First-principles data

HgN₆ in P2₁/c | r2SCAN+D3(BJ) | calculated direct band gap: 2.587 eV
MgCu₂SiSSe₃ in Cm | LC-ωPBE | calculated VBM–CBM gap: 6.97 eV
Ga₂Ca₂O₅ in Ima2 | rSCAN | m_e*: 0.33 m_e
Ga₄P₂AsSb in P3m1, +1.5% biaxial strain in the (0001) plane | N12 | cell volume per atom: 23.1 Å3/atom
TlRbLi2Te2 in P4mm | DFT (LDA) | C11: 40.63 GPa | C12: 7.33 GPa | C13: 15.24 GPa | C33: 22.72 GPa | C44: -1.41 GPa
Zr3GeP in Cmcm | DFT-PBEsol | θ_D^el: 327.2 K
C₂As₂F₁₂N₂Te₄ in P2₁/c, at 1 GPa | HISS (remark: doubtful) | m_e*: 2.39 m_e
GaAl in R3̄m, -1% biaxial strain in the (0001) plane | DFT (LDA) (remark: doubtful: the k-mesh, or the interpolation on it, may be too coarse; without LO-TO splitting) | highest optical phonon frequency at Γ: 259 cm^-1
In₅Pt₂Hf₄ in P2/m, -1.5% biaxial strain in the (001) plane | DFT (r2SCAN) | cell length a: 7.443 Å | b lattice parameter: 3.256 Å | c-axis lattice parameter: 9.403 Å | volumetric mass density: 12.26 g/cm3 | average nearest-neighbour interatomic distance: 2.802 Å | d_min(In–first shell): 2.849 Å
PtNi₃Co₂Ge₆ in Pm | MACE-MPA-0 (machine-learned potential) | G_H: 38.22 GPa | modulus of elasticity (Hill average): 104.9 GPa | Voigt-Reuss-Hill Poisson ratio ν_VRH: 0.372 | speed of sound (longitudinal, polycrystalline): 4.491 km s⁻¹ | transverse wave speed c_T in a polycrystalline solid: 2.025 km s⁻¹ | θ_D^el: 283.9 K
Ag₃NaFr₄S₄ in C2/m, at 1 GPa | PET-MAD-S 1.6 (machine-learned potential) | cell volume per atom: 33.9 Å3/atom
MgAu₂SiS₃Se in Cm | PET-OMat-S (machine-learned potential) (remark: without LO-TO splitting) | highest optical phonon frequency at Γ: 463 cm^-1
InRu₂Ta in Fm3̄m, +6.75% shear strain between [110] and [001] | hybrid DFT (HSE06) | total energy per atom referenced to zero strain: 32.61 meV/atom | shear stress: 9.861 GPa
TlFeRuTa in F4̄3m | N12 | DOS near E_F (about ±0.2 eV): 0.295 states/eV per atom | average band velocity magnitude at E_F: 2.174 10⁵ m/s | G_H: 87.53 GPa | modulus of elasticity (Hill average): 231.2 GPa | C11: 324.7 GPa | C12: 160.6 GPa
4H-Ag in P63/mmc, -1% uniaxial strain along [0001] | DFT (LDA) | DOS near E_F (about ±0.2 eV): 0.278 states/eV per atom | average band velocity magnitude at E_F: 13.53 10⁵ m/s
Zn₄Pb₃Te₇ in Cm | PBE0 | calculated direct band gap: 2.254 eV